Calculated properties

According to r2SCAN+rVV10, cluster of 5 Fe atoms on Ru(0001) (putative global minimum, unreacted with the surface) (remark: this method missed its lab check; a larger cell may hold a lower, longer shape; the program warned about an electronic state; its magnetic state differs between methods) has an E_(N−1) + E_1 − E_N (adsorbed clusters and isolated adatom) of 0.28 eV.